A sheet of VSn3S3Se5 (Pm) (1 layer) was studied in HSE06+D3(BJ) (remark: doubtful), where its electron affinity equals 5.77 eV.